{"compound": "Fe₀.₈₁B₀.₁₃₅Si₀.₀₃₅C₀.₀₂ metallic glass", "method": "r2SCAN meta-GGA", "remark": "a learned potential made the glass; this method failed its lab check", "vibrational thermal conductivity κ_vib (300 K) [W m-1 K-1]": 0.92}
{"compound": "Co₀.₇₇Ta₀.₁₄P₀.₀₉ metallic glass", "method": "r2SCAN meta-GGA", "remark": "a learned potential made the glass; some cells are partly ordered; this method failed its lab check", "vibrational thermal conductivity κ_vib (300 K) [W m-1 K-1]": 0.70}
{"compound": "Fe₀.₇₉B₀.₁₄Co₀.₀₇ metallic glass", "method": "r2SCAN meta-GGA", "remark": "a learned potential made the glass; some cells are partly ordered; this method failed its lab check", "vibrational thermal conductivity κ_vib (300 K) [W m-1 K-1]": 0.99}
{"compound": "amorphous Co71B23Ta6", "method": "r2SCAN meta-GGA", "remark": "a learned potential made the glass; this method failed its lab check", "vibrational thermal conductivity κ_vib (300 K) [W m-1 K-1]": 0.80}
{"compound": "Fe₀.₄₈Y₀.₁₉Co₀.₁₇Ga₀.₁₆ metallic glass", "method": "r2SCAN meta-GGA", "remark": "a learned potential made the glass; this method failed its lab check", "vibrational thermal conductivity κ_vib (300 K) [W m-1 K-1]": 0.65}
{"compound": "Fe₀.₇₈Co₀.₁₂Zr₀.₁ metallic glass", "method": "r2SCAN meta-GGA", "remark": "a learned potential made the glass; some cells are partly ordered; this method failed its lab check", "vibrational thermal conductivity κ_vib (300 K) [W m-1 K-1]": 0.84}
{"compound": "Co₀.₇₇P₀.₁₈B₀.₀₅ metallic glass", "method": "r2SCAN meta-GGA", "remark": "a learned potential made the glass; this method failed its lab check", "vibrational thermal conductivity κ_vib (300 K) [W m-1 K-1]": 0.85}
{"compound": "Co₀.₆₈Nb₀.₁₈Sc₀.₁₄ metallic glass", "method": "r2SCAN meta-GGA", "remark": "a learned potential made the glass; this method failed its lab check", "vibrational thermal conductivity κ_vib (300 K) [W m-1 K-1]": 0.78}
{"compound": "Ni₀.₇₅P₀.₁₅Mo₀.₁ metallic glass", "method": "r2SCAN meta-GGA", "remark": "a learned potential made the glass; this method failed its lab check", "vibrational thermal conductivity κ_vib (300 K) [W m-1 K-1]": 0.87}
{"compound": "amorphous Co37Fe30B28C5", "method": "r2SCAN meta-GGA", "remark": "a learned potential made the glass; this method failed its lab check", "vibrational thermal conductivity κ_vib (300 K) [W m-1 K-1]": 0.80}
{"compound": "amorphous Co68B26Ta6", "method": "r2SCAN meta-GGA", "remark": "a learned potential made the glass; this method failed its lab check", "vibrational thermal conductivity κ_vib (300 K) [W m-1 K-1]": 0.76}
{"compound": "Fe₀.₇₄₈B₀.₁₈Co₀.₀₅Nb₀.₀₂Ag₀.₀₀₂ metallic glass", "method": "r2SCAN meta-GGA", "remark": "a learned potential made the glass; this method failed its lab check", "vibrational thermal conductivity κ_vib (300 K) [W m-1 K-1]": 0.92}
{"compound": "Fe₀.₄₅Co₀.₂₈Al₀.₁₅Zr₀.₁₂ metallic glass", "method": "r2SCAN meta-GGA", "remark": "a learned potential made the glass; this method failed its lab check", "vibrational thermal conductivity κ_vib (300 K) [W m-1 K-1]": 0.81}
{"compound": "amorphous Fe69Co15Ta10Zr6", "method": "r2SCAN meta-GGA", "remark": "a learned potential made the glass; this method failed its lab check", "vibrational thermal conductivity κ_vib (300 K) [W m-1 K-1]": 0.71}
{"compound": "Fe₀.₈₁B₀.₁₁Co₀.₀₈ metallic glass", "method": "r2SCAN meta-GGA", "remark": "a learned potential made the glass; this method failed its lab check", "vibrational thermal conductivity κ_vib (300 K) [W m-1 K-1]": 0.96}
{"compound": "Co₀.₈₁B₀.₁₉ metallic glass", "method": "r2SCAN meta-GGA", "remark": "a learned potential made the glass; this method failed its lab check", "vibrational thermal conductivity κ_vib (300 K) [W m-1 K-1]": 0.97}
{"compound": "Fe₀.₇₄P₀.₁₈B₀.₀₈ metallic glass", "method": "r2SCAN meta-GGA", "remark": "a learned potential made the glass; this method failed its lab check", "vibrational thermal conductivity κ_vib (300 K) [W m-1 K-1]": 0.88}
{"compound": "Fe₀.₆₃B₀.₁₄Co₀.₁₃Ti₀.₁ metallic glass", "method": "r2SCAN meta-GGA", "remark": "a learned potential made the glass; this method failed its lab check", "vibrational thermal conductivity κ_vib (300 K) [W m-1 K-1]": 0.88}
{"compound": "gallium-cobalt metallic glass (75 at.% Ga and 25 at.% Co)", "method": "r2SCAN meta-GGA", "remark": "a learned potential made the glass; this method failed its lab check", "vibrational thermal conductivity κ_vib (300 K) [W m-1 K-1]": 0.57}
{"compound": "Co₀.₈₇Zr₀.₀₇B₀.₀₆ metallic glass", "method": "r2SCAN meta-GGA", "remark": "a learned potential made the glass; some cells are partly ordered; this method failed its lab check", "vibrational thermal conductivity κ_vib (300 K) [W m-1 K-1]": 0.92}
{"compound": "Fe₀.₆₉Cr₀.₂₁Nb₀.₁ metallic glass", "method": "r2SCAN meta-GGA", "remark": "a learned potential made the glass; some cells are partly ordered; this method failed its lab check", "vibrational thermal conductivity κ_vib (300 K) [W m-1 K-1]": 0.90}
{"compound": "Ni₀.₃₂Fe₀.₃Ta₀.₂P₀.₁₈ metallic glass", "method": "r2SCAN meta-GGA", "remark": "a learned potential made the glass; this method failed its lab check", "vibrational thermal conductivity κ_vib (300 K) [W m-1 K-1]": 0.60}
{"compound": "Fe₀.₆₈B₀.₁₆Si₀.₁₆ metallic glass", "method": "r2SCAN meta-GGA", "remark": "a learned potential made the glass; this method failed its lab check", "vibrational thermal conductivity κ_vib (300 K) [W m-1 K-1]": 0.90}
{"compound": "Fe₀.₅₄Co₀.₂₄B₀.₂₂ metallic glass", "method": "r2SCAN meta-GGA", "remark": "a learned potential made the glass; this method failed its lab check", "vibrational thermal conductivity κ_vib (300 K) [W m-1 K-1]": 0.89}
{"compound": "Fe₀.₇₆B₀.₁₂Hf₀.₁₂ metallic glass", "method": "r2SCAN meta-GGA", "remark": "a learned potential made the glass; this method failed its lab check", "vibrational thermal conductivity κ_vib (300 K) [W m-1 K-1]": 0.69}
{"compound": "Fe₀.₄₅Co₀.₂₈B₀.₁₅Zr₀.₁₂ metallic glass", "method": "r2SCAN meta-GGA", "remark": "a learned potential made the glass; this method failed its lab check", "vibrational thermal conductivity κ_vib (300 K) [W m-1 K-1]": 0.80}
{"compound": "Fe₀.₈B₀.₁₂Ge₀.₀₈ metallic glass", "method": "r2SCAN meta-GGA", "remark": "a learned potential made the glass; this method failed its lab check", "vibrational thermal conductivity κ_vib (300 K) [W m-1 K-1]": 0.91}
{"compound": "Fe₀.₇₇B₀.₂₃ metallic glass", "method": "r2SCAN meta-GGA", "remark": "a learned potential made the glass; this method failed its lab check", "vibrational thermal conductivity κ_vib (300 K) [W m-1 K-1]": 0.96}
{"compound": "amorphous Co80P12W8", "method": "r2SCAN meta-GGA", "remark": "a learned potential made the glass; some cells are partly ordered; this method failed its lab check", "vibrational thermal conductivity κ_vib (300 K) [W m-1 K-1]": 0.77}
{"compound": "Co₀.₈₂B₀.₁₂Si₀.₀₆ metallic glass", "method": "r2SCAN meta-GGA", "remark": "a learned potential made the glass; this method failed its lab check", "vibrational thermal conductivity κ_vib (300 K) [W m-1 K-1]": 0.94}
{"compound": "Co₀.₄₂Fe₀.₂₇Ta₀.₁₈Ni₀.₁₃ metallic glass", "method": "r2SCAN meta-GGA", "remark": "a learned potential made the glass; this method failed its lab check", "vibrational thermal conductivity κ_vib (300 K) [W m-1 K-1]": 0.66}
{"compound": "Co₀.₇₂Ta₀.₁₆B₀.₁₂ metallic glass", "method": "r2SCAN meta-GGA", "remark": "a learned potential made the glass; this method failed its lab check", "vibrational thermal conductivity κ_vib (300 K) [W m-1 K-1]": 0.69}